gaseous GeOF (name: fluorooxogermanium) was studied in ωB97M-V without VV10//ωB97X-D3(BJ), where its permanent dipole moment equals 2.51 D.

Within PBE0-D3(BJ), gaseous InH3(OH2) is found to have a permanent dipole moment of 3.38 D, an E(HOMO) of -7.57 eV, a computed ΔE_HOMO-LUMO of 6.39 eV, an E_ZPVE of 110.1 kJ mol⁻¹, a standard molar entropy S°_m(298 K) of 314 J/(mol K) and a strongest infrared absorption peak, harmonic wavenumber of 1764 cm^-1.

gaseous CH3N(CH3)Si(CH3)2SiH3 was studied in ωB97X-D3(BJ), where its total dipole moment equals 1.20 D.

Within ωB97M-V without VV10//ωB97X-D3(BJ), gaseous In(vinyl) (name: vinylindium) is found to have a permanent dipole moment of 0.43 D.

gaseous CH3NCNCH3 was studied in PBE0-D3(BJ), where its total dipole moment equals 1.84 D, its HOMO energy (E_HOMO) equals -7.25 eV, its computed E_LUMO − E_HOMO equals 6.96 eV, its zero-point energy, E_ZPE equals 237.4 kJ mol⁻¹ and its S° at 298 K equals 328 J/(mol K).

the isolated neutral Cr–Mn diatomic system (lowest state found, a positive value means Mn is the positive end of the dipole) was studied in scalar-relativistic r²SCAN, where its net electric dipole at a pair distance of 1.8 Å equals -0.80 D, its net electric dipole at a pair distance of 2 Å equals -0.85 D and its net electric dipole at a pair distance of 2.2 Å equals -0.87 D.

the isolated neutral He–Ar diatomic system (lowest state found, a positive value means Ar is the positive end of the dipole) was studied in scalar-relativistic r²SCAN, where its net electric dipole at a pair distance of 0.05 Å equals 0.85 D, its net electric dipole at a pair distance of 0.07 Å equals 1.45 D, its net electric dipole at a pair distance of 0.1 Å equals 1.69 D, its net electric dipole at a pair distance of 0.125 Å equals 1.48 D, its net electric dipole at a pair distance of 0.15 Å equals 1.80 D and its net electric dipole at a pair distance of 0.2 Å equals 1.59 D.

the isolated neutral B–Br diatomic system (lowest state found, a positive value means Br is the positive end of the dipole) was studied in scalar-relativistic r²SCAN, where its net electric dipole at a pair distance of 1.5 Å equals 3.93 D and its net electric dipole at a pair distance of 1.6 Å equals 3.41 D.

Within PBE0-D3(BJ), gaseous MnCp(CO)2(NCMe) (NCMe: acetonitrile) is found to have a permanent dipole moment of 5.76 D, an E(HOMO) of -5.52 eV, a computed ΔE_HOMO-LUMO of 4.95 eV, an E_ZPVE of 395.4 kJ mol⁻¹, a standard molar entropy S°_m(298 K) of 482 J/(mol K) and a strongest infrared absorption peak, harmonic wavenumber of 2017 cm^-1.

gaseous Ga(dmae) (dmae: 2-dimethylaminoethoxo) was studied in PBE0-D3(BJ), where its permanent dipole moment equals 4.08 D, its E(HOMO) equals -5.94 eV, its computed ΔE_HOMO-LUMO equals 5.30 eV, its E_ZPVE equals 378.1 kJ mol⁻¹, its standard molar entropy S°_m(298 K) equals 387 J/(mol K) and its strongest infrared absorption peak, harmonic wavenumber equals 2996 cm^-1.

Within scalar-relativistic r²SCAN, the isolated neutral Co–Au diatomic system (lowest state found, a positive value means Au is the positive end of the dipole) is found to have a net electric dipole at a pair distance of 0.8 Å of 0.87 D, a net electric dipole at a pair distance of 0.9 Å of 1.17 D, a net electric dipole at a pair distance of 1 Å of 2.74 D, a net electric dipole at a pair distance of 1.1 Å of 2.15 D, a net electric dipole at a pair distance of 1.2 Å of 0.02 D and a net electric dipole at a pair distance of 1.3 Å of 1.44 D.

Within ωB97X-D3(BJ), gaseous MoO2(acac)2 (acac: acetylacetonate) is found to have a total dipole moment of 7.13 D.